Relaxed structures from a DFT study of interstitial N at the 90° Shockley partial in Ge (Fd-3m)

They can include metastable forms and reference structures, such as a clean host or a free molecule. Learned potentials proposed many of the starting structures, and made any amorphous part.

The defect in the dipole's cell (Ge576N, charge -1), relaxed in r2SCAN:
577
Lattice="19.6782 -19.7375 0.0104 21.9969 19.7375 -0.0297 0 0 16.0607" pbc="T T T"
Ge 22.772 -16.014 0.008
Ge 15.706 -13.586 0.006
Ge 22.689 -13.556 0.008
Ge 18.029 -12.75 0.009
Ge 24.969 -12.688 0.007
Ge 11.005 -10.288 0.017
Ge 18.014 -10.279 0.008
Ge 24.952 -10.244 0.006
Ge 20.34 -9.453 0.008
Ge 20.384 -6.989 0.009
Ge 27.287 -6.98 0.001
Ge 15.738 -6.159 0.003
Ge 22.711 -6.159 0.006
Ge 29.596 -6.183 0.025
Ge 8.611 -6.137 0.008
Ge 15.845 -3.69 0.005
Ge 22.836 -3.699 0.006
Ge 29.659 -3.735 0.046
Ge 3.822 -2.871 0.013
Ge 18.222 -2.883 0.005
Ge 25.167 -2.855 -0.002
Ge 18.537 -0.431 0.013
Ge 1.115 0.418 0.014
Ge 20.875 0.412 -0.002
Ge 28.175 2.825 0.009
Ge 7.665 2.919 -0.006
Ge 21.158 2.865 0.009
Ge 14.357 3.013 0.019
Ge 23.502 3.701 0.013
Ge 37.766 3.677 -0.022
Ge 16.662 3.754 0.006
Ge 16.722 6.189 0.005
Ge 23.61 6.163 0.005
Ge 32.983 6.945 -0.007
Ge 19.028 6.995 0
Ge 25.949 6.983 0.012
Ge 19.05 9.442 -0.004
Ge 12.157 9.45 -0.016
Ge 25.979 9.452 0
Ge 14.46 10.237 0.015
Ge 21.35 10.279 -0.01
Ge 28.31 10.275 0.011
Ge 14.435 12.666 0.04
Ge 21.313 12.736 -0.02
Ge 28.286 12.751 -0.008
Ge 23.616 13.567 -0.019
Ge 23.517 16.027 -0.026
Ge 31.954 -2.923 0.142
Ge 3.482 -0.409 0.073
Ge 7.944 0.451 0.069
Ge 30.529 3.718 0.113
Ge 30.612 6.178 0.061
Ge 13.926 0.636 0.278
Ge 32.502 -0.598 0.886
Ge 11.605 0.647 1.307
Ge 34.825 -0.64 1.781
Ge 11.039 2.998 1.843
Ge 12.201 -6.078 1.943
Ge 12.239 -3.574 1.875
Ge 39.297 0.405 1.91
Ge 8.712 7.069 1.938
Ge 17.012 -16.863 1.998
Ge 19.311 -16.021 2.01
Ge 19.22 -13.562 2.012
Ge 26.119 -13.524 1.998
Ge 14.49 -12.799 2.015
Ge 21.525 -12.733 2.012
Ge 14.498 -10.3 2.008
Ge 21.501 -10.275 2.011
Ge 28.378 -10.246 1.983
Ge 16.838 -9.465 2.018
Ge 30.694 -9.499 2.003
Ge 9.835 -9.425 2.028
Ge 23.805 -9.436 2.014
Ge 30.694 -7.081 2.011
Ge 16.882 -6.984 2.022
Ge 23.842 -6.984 2.014
Ge 9.845 -6.917 2.012
Ge 19.229 -6.171 2.019
Ge 26.152 -6.161 2.007
Ge 5.03 -3.679 2.026
Ge 19.345 -3.703 2.024
Ge 26.25 -3.707 2.01
Ge 35.241 -3.038 1.989
Ge 21.697 -2.873 2.013
Ge 28.557 -2.889 2.042
Ge 7.354 -2.821 2.04
Ge 14.687 -2.818 1.99
Ge 21.963 -0.416 2.017
Ge 28.768 -0.419 1.972
Ge 17.502 0.413 2.043
Ge 24.323 0.412 1.976
Ge 4.254 2.891 2.009
Ge 17.723 2.868 2.017
Ge 24.645 2.866 2.021
Ge 34.131 3.522 1.997
Ge 20.044 3.696 2.017
Ge 27.029 3.666 2.024
Ge 6.5 3.772 1.978
Ge 13.27 3.891 2
Ge 34.143 6.049 1.994
Ge 27.113 6.147 2.02
Ge 20.149 6.153 2.008
Ge 13.297 6.296 2.01
Ge 15.61 7.02 2.012
Ge 22.466 6.993 2.01
Ge 15.614 9.445 2.016
Ge 22.5 9.455 2.001
Ge 29.492 9.469 2.034
Ge 17.908 10.263 2.003
Ge 24.819 10.287 2.004
Ge 17.87 12.704 1.993
Ge 24.793 12.754 1.994
Ge 20.149 13.556 1.985
Ge 27.112 13.591 1.999
Ge 20.044 16.009 1.966
Ge 22.32 16.851 1.973
Ge 21.968 19.31 1.959
Ge 32.981 -6.286 2.083
Ge 32.971 -3.861 2.128
Ge 15.184 -0.388 2.088
Ge 4.659 0.44 2.079
Ge 31.661 2.776 2.127
Ge 29.461 6.982 2.075
Ge 7.074 -0.351 2.193
Ge 31.038 0.364 2.517
Ge 11.744 -0.356 3.613
Ge 35.829 0.367 3.818
Ge 11.135 -2.763 3.911
Ge 38.209 -0.437 3.922
Ge 9.881 3.854 3.862
Ge 9.869 6.277 3.921
Ge 20.492 -16.85 4.017
Ge 22.774 -16.01 4.024
Ge 15.721 -13.581 4.015
Ge 22.681 -13.559 4.02
Ge 18.041 -12.749 4.019
Ge 24.97 -12.727 4.016
Ge 11.003 -10.296 4.029
Ge 18.021 -10.282 4.02
Ge 24.938 -10.283 4.016
Ge 20.344 -9.459 4.02
Ge 27.232 -9.463 3.999
Ge 13.333 -9.427 4.008
Ge 20.384 -6.997 4.022
Ge 27.24 -7.035 4.012
Ge 13.355 -6.921 3.986
Ge 29.55 -6.301 4.009
Ge 22.705 -6.164 4.021
Ge 15.72 -6.132 4.028
Ge 8.682 -6.045 4.031
Ge 29.574 -3.893 4.02
Ge 36.349 -3.79 4.019
Ge 15.8 -3.65 4.037
Ge 22.815 -3.707 4.021
Ge 8.671 -3.525 4.022
Ge 3.794 -2.878 4.019
Ge 18.197 -2.868 4.035
Ge 25.136 -2.88 4.018
Ge 3.45 -0.417 4.018
Ge 25.349 -0.421 4.016
Ge 1.113 0.423 3.979
Ge 27.662 0.383 3.975
Ge 35.477 2.829 3.967
Ge 14.293 2.901 3.984
Ge 21.162 2.867 4.028
Ge 7.613 3.019 4.013
Ge 16.61 3.693 4.019
Ge 23.506 3.704 4.024
Ge 37.798 3.687 3.978
Ge 16.704 6.143 4.013
Ge 23.616 6.171 4.018
Ge 32.988 6.931 4.012
Ge 19.011 6.968 4.013
Ge 25.955 6.997 4.019
Ge 12.159 7.064 4.015
Ge 19.042 9.419 4.004
Ge 12.156 9.482 4.02
Ge 25.995 9.476 4.012
Ge 14.472 10.23 4.029
Ge 21.34 10.268 4.006
Ge 28.328 10.328 4.027
Ge 21.307 12.727 3.993
Ge 28.331 12.817 4.009
Ge 16.729 13.506 4.01
Ge 23.606 13.561 3.996
Ge 23.499 16.018 3.982
Ge 18.908 16.844 3.981
Ge 31.806 -3.001 4.149
Ge 18.502 -0.414 4.1
Ge 14.041 0.44 4.069
Ge 20.869 0.412 4.056
Ge 28.151 2.821 4.061
Ge 30.63 6.101 4.092
Ge 14.458 12.652 4.052
Ge 30.59 3.596 4.169
Ge 8.042 0.631 4.296
Ge 31.207 -0.662 4.752
Ge 10.353 0.64 5.341
Ge 28.909 -0.641 5.796
Ge 34.925 -0.456 5.899
Ge 39.368 0.415 5.927
Ge 10.915 2.98 5.871
Ge 17.008 -16.862 6.022
Ge 19.31 -16.026 6.029
Ge 19.217 -13.566 6.031
Ge 26.115 -13.51 6.039
Ge 14.548 -12.74 6.024
Ge 21.522 -12.741 6.032
Ge 14.526 -10.261 6.013
Ge 21.492 -10.284 6.031
Ge 28.384 -10.259 6.001
Ge 23.796 -9.457 6.025
Ge 30.686 -9.466 6.033
Ge 9.834 -9.434 6.038
Ge 16.861 -9.446 6.026
Ge 16.898 -6.977 6.025
Ge 23.822 -7.009 6.03
Ge 30.685 -7.045 6.037
Ge 9.844 -6.929 6.034
Ge 19.241 -6.167 6.029
Ge 26.128 -6.204 6.022
Ge 12.196 -6.088 6.011
Ge 26.191 -3.768 6.031
Ge 5.008 -3.694 6.022
Ge 19.356 -3.706 6.032
Ge 12.227 -3.585 5.987
Ge 28.492 -3.026 6.011
Ge 21.704 -2.874 6.034
Ge 35.179 -2.932 5.992
Ge 7.313 -2.814 6.016
Ge 24.324 0.424 6.047
Ge 4.254 2.902 6.023
Ge 17.706 2.864 6.036
Ge 24.632 2.878 6.04
Ge 13.228 3.734 6
Ge 20.037 3.688 6.032
Ge 27.003 3.693 6.045
Ge 34.309 3.667 6.019
Ge 6.507 3.793 6.04
Ge 20.143 6.148 6.024
Ge 34.224 6.145 6.012
Ge 13.265 6.178 6.006
Ge 27.103 6.165 6.033
Ge 8.726 7.046 5.957
Ge 15.579 6.961 6.018
Ge 22.463 6.985 6.025
Ge 15.607 9.394 6.02
Ge 22.496 9.448 6.015
Ge 29.49 9.47 6.033
Ge 17.903 10.229 6.01
Ge 24.814 10.278 6.018
Ge 17.882 12.671 5.997
Ge 24.784 12.744 6.005
Ge 20.155 13.55 6
Ge 27.099 13.581 6.011
Ge 20.071 16.008 5.987
Ge 22.346 16.855 5.995
Ge 22.044 19.322 5.974
Ge 32.989 -6.284 6.06
Ge 32.964 -3.862 6.093
Ge 14.643 -2.817 6.073
Ge 6.788 -0.379 6.122
Ge 21.993 -0.421 6.053
Ge 4.478 0.434 6.056
Ge 17.332 0.42 6.113
Ge 31.985 2.807 6.141
Ge 29.454 6.983 6.061
Ge 14.902 -0.35 6.212
Ge 32.656 0.392 6.351
Ge 10.22 -0.388 7.621
Ge 10.852 -2.799 7.916
Ge 27.947 0.345 7.899
Ge 36.04 0.369 7.893
Ge 9.881 3.839 7.913
Ge 20.489 -16.852 8.043
Ge 22.772 -16.015 8.042
Ge 15.727 -13.566 8.04
Ge 22.687 -13.557 8.04
Ge 18.046 -12.737 8.042
Ge 24.967 -12.692 8.039
Ge 11.006 -10.289 8.046
Ge 18.021 -10.269 8.041
Ge 24.947 -10.249 8.036
Ge 13.345 -9.45 8.024
Ge 20.345 -9.449 8.04
Ge 27.25 -9.432 8.011
Ge 13.383 -6.962 8.002
Ge 20.384 -6.986 8.043
Ge 27.276 -6.992 8.029
Ge 15.74 -6.158 8.036
Ge 22.709 -6.16 8.041
Ge 29.587 -6.198 8.044
Ge 8.61 -6.134 8.038
Ge 36.348 -3.813 7.965
Ge 8.526 -3.659 8.025
Ge 15.848 -3.689 8.039
Ge 22.823 -3.698 8.047
Ge 3.824 -2.867 8.048
Ge 18.226 -2.881 8.044
Ge 25.155 -2.872 8.04
Ge 25.532 -0.425 7.992
Ge 38.343 -0.44 7.957
Ge 28.206 2.817 8.009
Ge 35.516 2.811 8.025
Ge 7.661 2.919 8.024
Ge 21.158 2.865 8.045
Ge 23.502 3.7 8.05
Ge 37.816 3.703 8.019
Ge 16.659 3.754 8.039
Ge 30.642 6.103 8.044
Ge 16.72 6.189 8.037
Ge 23.608 6.163 8.037
Ge 9.859 6.26 7.966
Ge 32.994 6.942 8.017
Ge 12.159 7.029 8.007
Ge 19.026 6.992 8.03
Ge 25.946 6.984 8.041
Ge 12.159 9.449 8.012
Ge 19.051 9.437 8.023
Ge 25.978 9.453 8.029
Ge 14.473 10.205 8.022
Ge 21.349 10.279 8.022
Ge 28.308 10.28 8.039
Ge 14.462 12.622 8.029
Ge 21.316 12.736 8.012
Ge 28.284 12.756 8.022
Ge 16.733 13.487 7.989
Ge 23.617 13.571 8.015
Ge 23.521 16.03 8.008
Ge 18.91 16.829 7.985
Ge 29.626 -3.753 8.05
Ge 31.945 -3.013 8.133
Ge 3.485 -0.406 8.111
Ge 18.547 -0.43 8.058
Ge 1.12 0.42 8.059
Ge 20.891 0.411 8.055
Ge 7.937 0.451 8.098
Ge 14.354 3.012 8.05
Ge 30.618 3.599 8.08
Ge 13.921 0.635 8.31
Ge 32.53 -0.66 8.57
Ge 11.599 0.647 9.337
Ge 34.79 -0.666 9.703
Ge 12.238 -3.574 9.906
Ge 11.036 2.999 9.873
Ge 19.222 -13.559 10.049
Ge 26.117 -13.526 10.031
Ge 14.498 -12.792 10.047
Ge 21.527 -12.731 10.046
Ge 14.502 -10.295 10.041
Ge 21.504 -10.272 10.044
Ge 28.375 -10.251 10.015
Ge 30.689 -9.503 10.03
Ge 23.809 -9.433 10.046
Ge 30.69 -7.085 10.035
Ge 23.849 -6.98 10.047
Ge 9.844 -6.918 10.041
Ge 26.16 -6.157 10.039
Ge 12.201 -6.079 9.973
Ge 26.268 -3.699 10.048
Ge 35.257 -3.051 9.99
Ge 14.685 -2.818 10.022
Ge 28.869 -0.432 10.017
Ge 24.424 0.405 10.041
Ge 39.34 0.41 10.005
Ge 4.253 2.891 10.044
Ge 24.669 2.865 10.044
Ge 34.168 3.538 10.023
Ge 27.054 3.654 10.042
Ge 6.499 3.77 10.011
Ge 13.267 3.892 10.03
Ge 27.125 6.137 10.034
Ge 34.155 6.059 10.02
Ge 20.147 6.155 10.04
Ge 13.295 6.297 10.041
Ge 15.607 7.022 10.044
Ge 22.465 6.993 10.042
Ge 8.71 7.066 9.969
Ge 15.612 9.448 10.048
Ge 29.501 9.447 10.04
Ge 22.499 9.455 10.033
Ge 17.907 10.258 10.026
Ge 24.818 10.286 10.034
Ge 17.873 12.697 10.011
Ge 24.792 12.753 10.026
Ge 20.151 13.55 10.018
Ge 27.111 13.591 10.031
Ge 20.051 16.002 10.003
Ge 22.326 16.849 10.011
Ge 21.996 19.311 10.025
Ge 17.021 -16.861 10.053
Ge 19.318 -16.017 10.053
Ge 16.843 -9.461 10.051
Ge 9.836 -9.427 10.054
Ge 16.886 -6.981 10.056
Ge 33.008 -6.381 10.064
Ge 19.235 -6.167 10.055
Ge 33.037 -3.988 10.06
Ge 5.029 -3.679 10.06
Ge 19.354 -3.7 10.064
Ge 21.71 -2.871 10.061
Ge 28.586 -2.898 10.07
Ge 7.353 -2.82 10.072
Ge 15.181 -0.387 10.119
Ge 22.027 -0.418 10.06
Ge 4.659 0.44 10.118
Ge 17.498 0.417 10.078
Ge 17.721 2.873 10.051
Ge 20.043 3.698 10.051
Ge 29.48 6.947 10.064
Ge 7.075 -0.351 10.227
Ge 31.715 2.791 10.151
Ge 31.196 0.364 10.261
Ge 11.741 -0.357 11.642
Ge 35.702 0.309 11.828
Ge 11.133 -2.764 11.941
Ge 9.881 3.853 11.894
Ge 24.971 -12.725 12.049
Ge 24.941 -10.28 12.049
Ge 27.233 -9.46 12.032
Ge 13.332 -9.426 12.039
Ge 27.245 -7.031 12.046
Ge 13.355 -6.921 12.017
Ge 29.552 -6.3 12.043
Ge 29.612 -3.893 12.047
Ge 36.35 -3.825 12.027
Ge 38.135 -0.45 11.952
Ge 1.126 0.423 12.036
Ge 35.433 2.791 12.016
Ge 14.291 2.904 12.014
Ge 7.614 3.018 12.045
Ge 37.763 3.666 12.021
Ge 16.699 6.154 12.05
Ge 23.622 6.166 12.043
Ge 9.868 6.276 11.953
Ge 32.985 6.934 12.036
Ge 19.009 6.973 12.044
Ge 25.965 6.988 12.04
Ge 12.157 7.065 12.046
Ge 19.038 9.423 12.035
Ge 25.999 9.467 12.035
Ge 21.338 10.267 12.039
Ge 28.336 10.309 12.042
Ge 21.303 12.724 12.029
Ge 28.335 12.804 12.032
Ge 16.728 13.482 12.026
Ge 23.604 13.557 12.03
Ge 23.497 16.014 12.02
Ge 18.897 16.838 12.007
Ge 20.496 -16.851 12.058
Ge 22.776 -16.008 12.061
Ge 15.704 -13.596 12.052
Ge 22.682 -13.556 12.054
Ge 18.029 -12.756 12.054
Ge 11.003 -10.296 12.056
Ge 18.02 -10.286 12.053
Ge 20.345 -9.457 12.053
Ge 20.396 -6.993 12.055
Ge 22.721 -6.154 12.056
Ge 15.719 -6.131 12.06
Ge 8.682 -6.049 12.06
Ge 22.851 -3.695 12.062
Ge 15.799 -3.65 12.068
Ge 8.67 -3.528 12.052
Ge 31.911 -3.199 12.05
Ge 3.792 -2.881 12.056
Ge 18.197 -2.866 12.067
Ge 25.186 -2.858 12.065
Ge 3.458 -0.419 12.063
Ge 18.513 -0.414 12.124
Ge 25.509 -0.408 12.09
Ge 14.036 0.442 12.098
Ge 20.888 0.412 12.078
Ge 27.89 0.375 12.102
Ge 28.165 2.835 12.088
Ge 21.172 2.867 12.054
Ge 16.606 3.702 12.052
Ge 23.52 3.698 12.05
Ge 30.63 6.11 12.097
Ge 12.151 9.483 12.051
Ge 14.467 10.231 12.067
Ge 14.449 12.65 12.092
Ge 30.571 3.621 12.179
Ge 8.046 0.63 12.329
Ge 31.591 -0.835 12.351
Ge 10.355 0.64 13.373
N 32.824 -0.278 13.635
Ge 34.654 -0.6 13.837
Ge 29.402 -0.515 13.892
Ge 10.917 2.981 13.902
Ge 14.515 -10.275 14.044
Ge 28.383 -10.26 14.033
Ge 12.194 -6.088 14.04
Ge 12.226 -3.585 14.016
Ge 35.189 -3.007 14.009
Ge 7.314 -2.818 14.047
Ge 39.311 0.399 13.955
Ge 34.207 3.62 14.049
Ge 13.229 3.736 14.031
Ge 34.187 6.111 14.039
Ge 13.265 6.181 14.037
Ge 8.727 7.045 13.988
Ge 22.498 9.445 14.044
Ge 17.898 10.231 14.044
Ge 24.819 10.271 14.044
Ge 17.87 12.671 14.032
Ge 24.786 12.737 14.034
Ge 20.145 13.549 14.033
Ge 27.103 13.57 14.038
Ge 20.05 16.008 14.021
Ge 22.329 16.851 14.027
Ge 22.009 19.316 14.006
Ge 16.99 -16.872 14.054
Ge 19.297 -16.03 14.061
Ge 19.213 -13.567 14.063
Ge 26.117 -13.509 14.07
Ge 14.517 -12.761 14.058
Ge 21.522 -12.735 14.063
Ge 21.502 -10.273 14.063
Ge 16.851 -9.455 14.056
Ge 30.682 -9.467 14.066
Ge 9.834 -9.437 14.067
Ge 23.811 -9.433 14.056
Ge 16.896 -6.983 14.054
Ge 23.86 -6.975 14.062
Ge 30.678 -7.047 14.076
Ge 9.844 -6.932 14.063
Ge 32.974 -6.278 14.111
Ge 19.241 -6.17 14.058
Ge 26.174 -6.141 14.056
Ge 32.954 -3.859 14.148
Ge 5.011 -3.703 14.052
Ge 19.361 -3.708 14.059
Ge 26.311 -3.682 14.066
Ge 21.712 -2.872 14.061
Ge 28.654 -2.893 14.052
Ge 14.641 -2.816 14.101
Ge 22.013 -0.42 14.07
Ge 4.491 0.435 14.092
Ge 17.329 0.422 14.132
Ge 24.353 0.417 14.072
Ge 4.26 2.902 14.055
Ge 17.708 2.866 14.062
Ge 24.642 2.874 14.068
Ge 20.041 3.691 14.057
Ge 27.009 3.696 14.081
Ge 6.511 3.794 14.072
Ge 20.145 6.152 14.052
Ge 27.104 6.164 14.062
Ge 15.574 6.976 14.058
Ge 22.468 6.982 14.051
Ge 29.454 6.983 14.086
Ge 15.596 9.413 14.068
Ge 29.49 9.467 14.058
Ge 6.796 -0.381 14.156
Ge 14.9 -0.349 14.237
Ge 31.808 2.907 14.239
Ge 31.703 0.528 14.903
Ge 10.225 -0.388 15.653
Ge 35.816 0.335 15.847
Ge 10.853 -2.8 15.947
Ge 38.194 -0.445 15.941
Ge 27.941 0.342 15.867
Ge 9.884 3.84 15.944
Ge 27.254 -9.423 16.041
Ge 13.382 -6.962 16.031
Ge 36.326 -3.829 16.017
Ge 25.519 -0.41 16.047
Ge 35.443 2.794 16.039
Ge 9.861 6.261 15.997
Ge 12.161 7.03 16.039
Ge 16.723 13.48 16.034
Ge 18.879 16.835 16.016
Ge 20.489 -16.853 16.066
Ge 13.342 -9.45 16.054
Ge 8.528 -3.661 16.056
